Computed values

- monoclinic HfO2 (space group P21/c), Si on Hf's site next to Sn on Hf's site, charge +1, spin 1/2, about C1 symmetry, nucleus: Sn with 6 O at 1.99 to 2.11 Å, part of the defect, 4.86 Å from the atom with the most spin: PBEsol on HSE06 geometries (remark: the isotropic part lacks core polarization) ¹¹⁹Sn isotropic hyperfine parameter 0.16 MHz, axial component b of the tin-119 hyperfine tensor (A∥ = A_iso + 2b) -0.29 MHz
- hafnium zirconate (HfZrO4) (space group No. 7), yttrium–vacancy complex (Y_Zr–V_O), O site, 1 Hf + 2 Zr neighbours at a mean 2.11 Å, net moment 0 μB at charge -1 and 1 μB at charge -2, metastable form at charge -1: HISS + one-dimensional multiphonon theory with HSE06 coupling (remark: one charge is never the lowest (negative U); the pair isn't bound at some charges; such values missed their lab check badly, and real capture can be far faster) electron capture cross-section σn at room temperature via direct multiphonon emission, defect charge q = -1 before capture 8.7e-18 cm²